Task: estimate the DD-RSH-CAM result for Zn replacing In (Zn_In) in wolframite InTaO4 (x_Zn = 25%).
Answer: net spin moment of the cell 1 μB and largest spin moment on one atom 0.191 μB

Q: What does AK13 give for a neutral Rb vacancy (V_Rb) (10-fold site) in Rb5AuO2Po (P4/mmm, No. 123) (36-atom simulation cell)?
A: The net spin moment of the cell is 1 μB and the largest spin moment on one atom is 0.104 μB.

Q: What does r2SCAN meta-GGA give for Br replacing O (Br_O) (3-fold site) in HfNb3O6 (R-3, No. 148) (sublattice concentration 1/24)?
A: The net spin moment of the cell is 1 μB and the largest spin moment on one atom is 0.279 μB.

Q: What does DFT (PBEsol) give for P replacing S (P_S) in YTlSSe (P6_3mc, No. 186) (sublattice concentration 1/8) (remark: doubtful)?
A: The net spin moment of the cell is 0.226 μB and the largest spin moment on one atom is 0.056 μB.

Task: estimate the r2SCAN meta-GGA result for As replacing Mg (As_Mg) in calcium titanate-type MgAl2O4 (sublattice concentration 1/6).
Answer: net spin moment of the cell 1 μB and largest spin moment on one atom 0.278 μB

Task: estimate the rMS-RPBEl result for a neutral Rb vacancy (V_Rb) in RbAgF2 (R-3m, No. 166) (28-atom simulation cell).
Answer: net spin moment of the cell 1.001 μB and largest spin moment on one atom 0.108 μB

Task: estimate the r2SCAN meta-GGA result for Cu replacing Al (Cu_Al) in alpha2-Ti3Al (sublattice concentration 1/12) (remark: doubtful: the moment doesn't fit the electron count, so bands are partly filled on this k-mesh).
Answer: net spin moment of the cell 3.022 μB and largest spin moment on one atom 0.686 μB

Q: What does r2SCAN meta-GGA give for a neutral P-on-Hg antisite (P_Hg) in AgHgPS4 (Pc, No. 7) (28-atom simulation cell)?
A: The net spin moment of the cell is 1 μB and the largest spin moment on one atom is 0.213 μB.

Task: estimate the RS-DDH result for As substituting for S in Mg3S2Se (Immm) (1 in 18).
Answer: net spin moment of the cell 1 μB and largest spin moment on one atom 0.404 μB

Q: What does r2SCAN meta-GGA give for Co replacing Cu (Co_Cu) in CaCu2O2 (I4_1/amd, No. 141) (x_Co = 25%)?
A: The net spin moment of the cell is 2 μB and the largest spin moment on one atom is 1.932 μB.

Task: estimate the r2SCAN meta-GGA result for Sb substituting for Te (site 1 of 3) in Cd4Hg4S5Te3 (Pm) (1 in 6) (remark: doubtful: the moment doesn't fit the electron count, so bands are partly filled on this k-mesh).
Answer: net spin moment of the cell 0.667 μB and largest spin moment on one atom 0.170 μB

Q: What does r2SCAN meta-GGA give for H replacing O (H_O) (site 3 of 4) in lanarkite-type Pb2MoO5 (sublattice concentration 1/20)?
A: The net spin moment of the cell is 1 μB.

Task: estimate the r2SCAN meta-GGA result for In replacing Si (In_Si) in ordered Ge0.5Si0.5O2 (I-4, No. 82) (x_In = 20%).
Answer: net spin moment of the cell 1 μB and largest spin moment on one atom 0.163 μB

Task: estimate the r2SCAN meta-GGA result for F replacing O (F_O) (site 3 of 5) in SrBiVO5 (P-1, No. 2) (sublattice concentration 1/20).
Answer: net spin moment of the cell 1 μB and largest spin moment on one atom 0.710 μB

Q: What does DFT-LDA give for Sb replacing Se (Sb_Se) (4-fold site) in CaY2Se4 (P2/m, No. 10) (sublattice concentration 1/16) (remark: doubtful: the moment doesn't fit the electron count, so bands are partly filled on this k-mesh)?
A: The net spin moment of the cell is 0.872 μB and the largest spin moment on one atom is 0.209 μB.

Task: estimate the DFT (PBEsol) result for a neutral B vacancy (V_B) in Al2BP2As (P3m1, No. 156) (54-atom simulation cell) (remark: doubtful: the moment doesn't fit the electron count, so bands are partly filled on this k-mesh).
Answer: net spin moment of the cell 0.839 μB and largest spin moment on one atom 0.069 μB

Q: What does TASK give for a neutral O vacancy (V_O) (next to 2 Ti) in Sr3Ti2SnO9 (P-3m1, No. 164) (30-atom simulation cell)?
A: The net spin moment of the cell is 2 μB and the largest spin moment on one atom is 0.380 μB.

Q: What does r2SCAN meta-GGA give for Pb replacing Na (Pb_Na) (site 1 of 2) in Na2LiTlCl6 (R3, No. 146) (sublattice concentration 1/6)?
A: The net spin moment of the cell is 1 μB and the largest spin moment on one atom is 0.311 μB.

Q: What does r2SCAN meta-GGA give for Rh replacing Ge (Rh_Ge) in LiNbO3-type ZnGeO3 (R3c, No. 161) (x_Rh = 12.5%)?
A: The net spin moment of the cell is 1 μB and the largest spin moment on one atom is 0.544 μB.

Task: estimate the DFT (PBEsol) result for a neutral K vacancy (V_K) (9-fold site) in K7TaAs4 (Pmn2_1, No. 31) (24-atom simulation cell).
Answer: net spin moment of the cell 1 μB and largest spin moment on one atom 0.151 μB

Q: What does SCAN give for a neutral Cd vacancy (V_Cd) (site 1 of 3) in CsLiCd3O4 (Cm, No. 8) (27-atom simulation cell)?
A: The net spin moment of the cell is 2 μB and the largest spin moment on one atom is 0.687 μB.

Q: What does HSE06 hybrid DFT give for Cr replacing In (Cr_In) (6-fold site) in In3S4 (I4_1/amd, No. 141) (sublattice concentration 1/12)?
A: The net spin moment of the cell is 3.711 μB and the largest spin moment on one atom is 3.201 μB.

Task: estimate the r2SCAN meta-GGA result for Pb replacing Li (Pb_Li) in LiMnBO3 (P-6, No. 174) (sublattice concentration 1/6) (remark: not the ground state).
Answer: net spin moment of the cell 29 μB and largest spin moment on one atom 4.303 μB

Task: estimate the DFT (PBEsol) result for Au substituting for Al in Mn2CoAl (F-43m) (1 in 8) (remark: doubtful: the moment doesn't fit the electron count, so bands are partly filled on this k-mesh).
Answer: net spin moment of the cell 14.22 μB and largest spin moment on one atom 2.545 μB

Task: estimate the DFT (PBEsol) result for a neutral Ga vacancy (V_Ga) (6-fold site) in MgZnGa4O8 (C2/m, No. 12) (28-atom simulation cell).
Answer: net spin moment of the cell 3 μB and largest spin moment on one atom 0.416 μB

Task: estimate the r2SCAN+rVV10 result for Fe replacing Ge (Fe_Ge) in NiIn2GeO6 (R3, No. 146) (sublattice concentration 1/4).
Answer: net spin moment of the cell 12 μB and largest spin moment on one atom 3.738 μB

Task: estimate the r2SCAN+D3(BJ)-ATM result for Al substituting for Ge (site 1 of 5) in Sn5Ge5Si2 (P3m1) (1 in 15) (remark: doubtful).
Answer: net spin moment of the cell 0.342 μB and largest spin moment on one atom 0.013 μB

Q: What does rVV10 give for S replacing Br (S_Br) (site 1 of 2) in SbBrCl3 (P1, No. 1) (sublattice concentration 1/6)?
A: The net spin moment of the cell is 1 μB and the largest spin moment on one atom is 0.625 μB.

Q: What does DFT (PBEsol) give for Cl substituting for S in Cs2SeS2 (Cmc21) (1 in 12)?
A: The net spin moment of the cell is 1 μB and the largest spin moment on one atom is 0.228 μB.

Q: What does r2SCAN+rVV10 give for Pb replacing Nb (Pb_Nb) in Ba2LaNbO6 (C2/m, No. 12) (sublattice concentration 1/4)?
A: The net spin moment of the cell is 1 μB and the largest spin moment on one atom is 0.146 μB.

Task: estimate the r2SCAN meta-GGA result for neutral F at an interstitial site (F_i) in BN (F-43m, No. 216) (54-atom simulation cell).
Answer: net spin moment of the cell 1 μB

Q: What does DFT-LDA give for a neutral Ge vacancy (V_Ge) in Co3GaGe2 (P6/mmm, No. 191) (36-atom simulation cell) (remark: doubtful)?
A: The net spin moment of the cell is 6.164 μB.